Formula; Space group; Theory; Density of states N(E) averaged over approximately EF ± 0.2 eV [states/eV per atom]
rhombohedral Hf4Co2Cu; R-3m, no. 166; PBEsol; 1.029